Calculated properties

1. clean Ru(0001) surface, C atom (bonded to 3 F and C) of intact adsorbed CF3COOH, adsorbate coverage of 0.99 per nm²: RPBE ΔSCF on r2SCAN+rVV10 geometries (remark: not checked against measurements) C 1s XPS chemical shift vs. C bonded to 3 F and C in CF$_{3}$COOH vapor with the adsorbate-free substrate's work function added -3.00 eV
2. hydroxylated ($\bar{1}$11) surface of monoclinic HfO$_{2}$ with 2.3 terminal and 2.3 bridging OH groups per nm², C atom (in C5H13O2Si; bonded to 2 H and 2 C) of the adsorbed product of the step O-H* + Si(nPr)(OMe)3 → O-Si(nPr)(OMe)2* + MeOH, adsorbate coverage of 0.76 per nm²: r2SCAN ΔSCF on r2SCAN+rVV10 geometries (remark: not checked against measurements; the product may have lower forms) core-level C 1s binding-energy shift (relative to C bonded to 2 H and 2 C in gaseous Si(nPr)(OMe)3) -0.88 eV, initial-state part of the C 1s shift (relative to C bonded to 2 H and 2 C in gaseous Si(nPr)(OMe)3) -0.01 eV, final-state (screening) part of the C 1s shift (relative to C bonded to 2 H and 2 C in gaseous Si(nPr)(OMe)3) -0.87 eV
3. dehydrated a-SiO$_{2}$ (strained, exposed Si sites, 1.4 free OH nm⁻²), C atom (in C5H7O2; bonded to O and 2 C; one of 2 alike) of reacted acetylacetone (enol) (split into C5H7O2 (on Si) and H (on O)), adsorbate coverage of 0.69 per nm²: r2SCAN ΔSCF on r2SCAN+rVV10 geometries (remark: not checked against measurements; one small patch, and a learned potential made the glass; the surface is metastable, as it has a lower form; other products may be lower; less sure, as electrons probably drifted into a level that the hole pulls down) C 1s binding energy shift vs. gas-phase acetylacetone (reference C bonded to O and 2 C, bond lengths to non-H atoms 1.25, 1.43 and 1.50 Å) 0.75 eV, final-state (screening) part of the C 1s shift (relative to C bonded to O and 2 C in gaseous Hacac, 1.25, 1.43 and 1.50 Å from its heavy neighbours) -1.02 eV
4. Si(100)-(2×1), with one Cl on each dimer atom, C atom (in C4H8O; bonded to 2 H and 2 C; one of 2 alike) of reacted butanal (inserted into a surface Si-Si bond), coverage 0.85 per nm²: HSE06 ΔSCF on r2SCAN+rVV10 geometries (remark: not checked against measurements; other products may be lower) core-level C 1s binding-energy shift (relative to C bonded to 2 H and 2 C in gaseous butanal, 1.52 and 1.52 Å from its heavy neighbours) -1.13 eV
5. half-monolayer (2×1) phase of O in triply coordinated sites on Mo(110), C atom (bonded to 3 H and S) of intact adsorbed MeSH, adsorbate coverage of 0.89 per nm²: r2SCAN ΔSCF on r2SCAN+rVV10 geometries (remark: not checked against measurements; at best metastable, as a reacted form is lower) core-level C 1s binding-energy shift (relative to C bonded to 3 H and S in gaseous MeSH, after adding the adsorbate-free surface's work function) -1.29 eV, initial-state part of the C 1s shift (relative to C bonded to 3 H and S in gaseous MeSH, after adding the adsorbate-free surface's work function) 1.35 eV, final-state (screening) part of the C 1s shift (relative to C bonded to 3 H and S in gaseous MeSH, after adding the adsorbate-free surface's work function) -2.64 eV
6. SiO$_{2}$/4H-SiC structure (polar faces) after nitridation, C atom (bonded to 4 Si at 1.82 to 2.01 Å; 1.8 Å from the defect's centre; 1.2 Å into the 4H-SiC from the interface at the Si face (0001) of 4H-SiC) at a Si dangling bond (backed by three C) (charge +1; 1.1 Å into the 4H-SiC from the interface at the Si face (0001) of 4H-SiC) in a stack: HSE06 ΔSCF (remark: atoms' shifts narrowly missed their lab check; one small model of the interface) C 1s binding energy minus its average over interior sites of the 4H-SiC without the defect 1.27 eV
7. monoclinic ZrO$_{2}$($\bar{1}$11) hydroxylated to 4.5 bridged OH groups/nm², C atom (in C9H24HfN3; bonded to 2 H, N and C; one of 3 alike) of the adsorbed product of the step O-H* + Hf(NEtMe)4 → O-Hf(NEtMe)3* + HNEtMe, adsorbate coverage of 0.75 per nm²: PBEsol ΔSCF on r2SCAN+rVV10 geometries (remark: not checked against measurements; the product may have lower forms) XPS chemical shift of C 1s vs. C bonded to 2 H, N and C in Hf(NEtMe)4(g) -0.71 eV
8. bare Cu(111), C atom (in C6H15InN; bonded to 3 H and In) of reacted (3-dimethylaminopropyl)dimethylindium (split into C6H15InN (on Cu) and CH3 (on Cu)), coverage 1.14 per nm²: r2SCAN ΔSCF on r2SCAN+rVV10 geometries (remark: not checked against measurements; other products may be lower) core-level C 1s binding-energy shift (relative to C bonded to 3 H and In in gaseous InMe2(dmp), after adding the adsorbate-free surface's work function) -0.51 eV, initial-state part of the C 1s shift (relative to C bonded to 3 H and In in gaseous InMe2(dmp), after adding the adsorbate-free surface's work function) 1.48 eV, final-state (screening) part of the C 1s shift (relative to C bonded to 3 H and In in gaseous InMe2(dmp), after adding the adsorbate-free surface's work function) -1.99 eV
9. (111) surface of TiN with a full oxygen overlayer where the next nitrogen layer would lie and hydrogen on every third oxygen atom, C atom (in C4H12N, which has no bond to the surface; bonded to 2 H and 2 C; one of 2 alike) of reacted BuNH2 (turned into C4H12N (with H from the slab, with no bond to the surface)), adsorbate coverage of 1.08 per nm²: r2SCAN ΔSCF on r2SCAN+rVV10 geometries (remark: not checked against measurements; an idealized termination; other products may be lower; the hole is probably overscreened in this small cell; a charge-transfer final state, so the main line may lie higher) core-level C 1s binding-energy shift (relative to C bonded to 2 H and 2 C in gaseous BuNH2, 1.52 and 1.52 Å from its heavy neighbours, after adding the adsorbate-free surface's work function) -0.46 eV, final-state (screening) part of the C 1s shift (relative to C bonded to 2 H and 2 C in gaseous BuNH2, 1.52 and 1.52 Å from its heavy neighbours, after adding the adsorbate-free surface's work function) -1.39 eV
10. α-Al$_{2}$O$_{3}$ (0001) (hydroxylated, bridging OH: 15.3 nm⁻²), C atom (in C6H16HfN2; bonded to 2 H, N and C; C-N 1.45 Å, C-C 1.52 Å) of the adsorbed product of the step O-H* + O-Hf(NEtMe)3* → (O)2Hf(NEtMe)2* + HNEtMe (earlier: Hf(NEtMe)4 binds at O-H and loses NEtMe as HNEtMe), adsorbate coverage of 0.73 per nm²: PBEsol ΔSCF on r2SCAN+rVV10 geometries (remark: not checked against measurements; the product may have lower forms) XPS chemical shift of C 1s vs. C bonded to 2 H, N and C in Hf(NEtMe)4(g) -1.17 eV
11. clean Rh(111) surface, C atom (in CH3; bonded to 3 H, and to 2 Rh of the surface) of reacted AlMe2Cl (split into CH3AlCl (on Rh) and CH3 (on Rh)), adsorbate coverage of 1.01 per nm²: RPBE ΔSCF on r2SCAN+rVV10 geometries (remark: not checked against measurements; other products may be lower) ΔBE(C 1s) vs. C bonded to 3 H and Al in AlMe2Cl(g) (adsorbate-free surface work function added) -1.05 eV
12. amorphous Si3N4 with 4.3 NH2 and 4.3 NH per nm², C atom (in C4F5; bonded to F and C, and to N of the surface) of reacted hexafluorobutadiene (split into C4F5 (on N) and F (on Si)), coverage 0.86 per nm²: r2SCAN ΔSCF on r2SCAN+rVV10 geometries (remark: not checked against measurements; one small patch, and a learned potential made the glass; the surface is metastable, as it has a lower form; other products may be lower) C 1s binding energy shift relative to C bonded to 2 F and C in gas-phase C$_{4}$F$_{6}$ -4.00 eV, initial-state contribution to the C 1s core-level shift relative to C bonded to 2 F and C in gas-phase C$_{4}$F$_{6}$ -2.71 eV, final-state contribution to the C 1s core-level shift relative to C bonded to 2 F and C in gas-phase C$_{4}$F$_{6}$ -1.29 eV